TiSnSi₂O₈ [I-4m2]; SevenNet-l3i5 (machine-learned potential); bulk modulus B 217 GPa